{"formula": "copper tantalum germanide CuTaGe", "sg": "I4/mmm, #139", "xc": "TM", "remark": "doubtful: the cell isn't fully relaxed", "calculated band gap [eV]": 0.00}
{"formula": "C2H3AgClN", "sg": "P2_1/m, #11", "case": "at 3 GPa", "xc": "evGW0@PBEsol", "calculated band gap [eV]": 5.34}
{"formula": "Rh-Cu compound RhCu5", "sg": "Cmmm, #65", "xc": "OFR2", "calculated band gap [eV]": 0.00}
{"formula": "AsSe4SF", "sg": "P1", "xc": "RS-DDH", "calculated band gap [eV]": 1.67}
{"formula": "Ge2Pb3S3Se2", "sg": "R3m, #160", "case": "on the lattice of Pb3Sn2S3Se2", "xc": "HSE06", "remark": "doubtful: the cells may differ in a second way, such as a distortion that only some of them made, so their differences needn't come from the stated change", "calculated band gap [eV]": 1.12}
{"formula": "S2SnTe2Zr", "sg": "P3m1, #156", "xc": "HSE12s", "calculated band gap [eV]": 0.00}
{"formula": "AlCl2F4Tl", "sg": "C2/m, #12", "case": "on the lattice of TlGaCl2F4", "xc": "CAM-B3LYP", "calculated band gap [eV]": 5.97}
{"formula": "β-cristobalite O2Si", "sg": "I-42d, #122", "xc": "WC", "calculated band gap [eV]": 5.97, "expt.": "O2Si (phase not stated): band gap 8.95 eV"}